First-principles data

Ga2InNSb2 (Cm) / PET-OMAD-S (machine-learned potential) / volume: 23.1 Å³/atom